Simulation summary

crystal & symmetry & system & method & cubic anharmonicity of the forces at classical thermal amplitudes as a percentage of the harmonic term & percentage share of four-phonon interactions in the scattering of heat-conducting phonons & percentage contribution of tunneling to thermal conductivity \\
\hline
VIr3 & Pm-3m & at 600 K & DFT-r2SCAN & 20 & 22 & 4 \\